DFT results

[r²SCAN] Cd2SnSiN4 (Pmn21): density = 6.53 g/cm³, energy above competing phases = 118 meV/atom, cohesive energy = 3.91 eV/atom
[r²SCAN] SrAlRuO5 (C2/c): density = 4.86 g/cm³, energy above competing phases = 32 meV/atom, cohesive energy = 5.61 eV/atom